DFT results

## 1T-Se$_2$Ti, O$_{Se}$ center, substituted fraction x = 1/18
r2SCAN+D3(BJ) results
remark: doubtful: the average over energy may be far from the value at the Fermi level itself, and can even change the other way
density of states within about 0.4 eV of the Fermi energy: 0.250 states/eV per atom

## HfRuNiZn in Pmmm
r2SCAN meta-GGA results
lattice constant a: 3.364 Å
length of lattice vector b: 4.091 Å
cell parameter along the c axis: 4.149 Å

## tetragonal LaRh$_2$Ti$_2$(100) in I4/mmm, 6.4 Å thin film
r2SCAN+D3(BJ)-ATM+SOC results
density of states within about 0.2 eV of the Fermi energy: 1.315 states/eV per atom

## RbLi2YCl6 in R-3, neutral Y interstitial, 40-atom cell, from the pure elements
HSE06 hybrid DFT results
remark: doubtful: it includes the strain energy of another functional's geometry
formation energy E$_f$: 2.47 eV

## PbSnSe2 in P4/nmm, (001) surface, 12.1 Å film
DFT (PBEsol) results
E$_{vac}$ − E$_{CBM}$: 3.48 eV

## triclinic OSe$_3$Te in P1, As$_{Se}$ center (site 4 of 6), substituted fraction x = 1/18
HSE06 hybrid DFT results
theoretical widest gap in the density of states around E$_F$: 1.660 eV
theoretical E$_{LUMO}$ − E$_{HOMO}$: 0.000 eV

## Pb3SeTe2 in C2/c
HSE06 hybrid DFT results
theoretical electronic band gap: 1.02 eV

## monoclinic ordered Sc$_{0.5}$Ga$_{0.25}$Al$_{0.25}$N in Pm, Al$_{i}^{×}$ center, simulation box of 32 atoms
MGGAC results
theoretical widest gap in the density of states around E$_F$: 1.885 eV
theoretical E$_{LUMO}$ − E$_{HOMO}$: 0.000 eV